DFT results

formula & space group & case & method & magnetic moment [μB per atom] \\
\hline
MnCo$_3$Ga$_4$ & P4/mmm & +1% [001] uniaxial strain & r2SCAN & 0.57 \\
D019 WCo$_3$ & P6$_3$/mmc & -3% [0001] uniaxial strain & HSE06 & 0.62 \\